Simulation summary

C1 Se3 Zn1 (space group R3̄c) by RPBE -> atomic volume 22.8 Å³/atom
Ni-Al compound NiAl₂ (space group Cmcm) by PBEsol -> lowest zone-center optical phonon frequency (negative if imaginary) 115.3 cm^-1
N2 S1 Zr2 (space group P3̄m1) by r²SCAN+rVV10 -> computed lowest direct band-gap energy E_dir 1.949 eV
hafnium scandium nitride HfScN₂ (space group P4/nmm), 2:2 superlattice by PBEsol -> atomic volume 11.2 Å³/atom
tantalum rhenium molybdenum phosphide TaReMoP₃ (space group P6̄) by PET-OMAD-S (machine-learned potential) (remark: without LO-TO splitting) -> highest-frequency Γ mode without LO–TO splitting 414 cm^-1
hexagonal CdTe by r²SCAN+D3(BJ) -> electron effective mass 0.10 m₀ [observed: CdTe (zincblende, F-43m): electron mass = 0.096 m_e (298 K)]
L12 YPt₃, ε_biax = +2% in the (001) plane, all other strains zero by r2SCAN -> lowest zone-center optical phonon frequency (negative if imaginary) 101.1 cm^-1
lanthanum lutetium sulfide La₃LuS₄ (space group Pm3̄m) by PBEsol -> near-Fermi-level density of states (DOS, window half-width ≈ 0.4 eV) 0.507 states/eV per atom, G_H 43.44 GPa, E_Hill 113.0 GPa, highest phonon frequency at q = 0 for the cell used in the calculation 292.1 cm^-1, mixing energy relative to LaS and LuS in the Fm3̄m structure 66.31 meV atom⁻¹, Hill-averaged Poisson ratio 0.300
Ru-Rh-Ni-Al compound RuRhNiAl₃ (space group P4mm) by LDA -> computed bandgap 0.00 eV
bismuth gallium nitride BiGaN₂ (space group P4̄m2) by PET-MAD-S 1.6 (machine-learned potential) (remark: without LO-TO splitting) -> highest-frequency Γ mode without LO–TO splitting 535 cm^-1
In (space group Cmce) by r2SCAN -> bulk resistivity at room temperature 17.8 μΩ cm [observed: In (I4/mmm): resistivity = 8.4 μΩ cm (273 K, pure, annealed)]
D022 VAl₃ by PBEsol -> unit cell dimension a 3.738 Å, lattice constant c 8.246 Å, density 3.801 g/cm³, avg. NN distance r_NN 2.643 Å [observed: a = 3.78, c = 8.321 Å (D022)]